Calculated properties

| Formula | Symmetry | Functional | Remark | Result |
|---|---|---|---|---|
| HfTiCoIn | P4mm | r2SCAN | metallic, and in good metals electrons carry most of the heat | B/G ratio 2.45; speed of longitudinal sound waves 4.47 km s⁻¹; transverse speed of sound 2.30 km s⁻¹; v_m 2.58 km s⁻¹; θ_D 296 K; amorphous limit of the lattice thermal conductivity 0.75 W/(m·K) |
| Al₂AmSe₄ | Cccm | r2SCAN+rVV10 | - | theoretical direct band gap 1.01 eV; theoretical band gap with SOC 0.41 eV |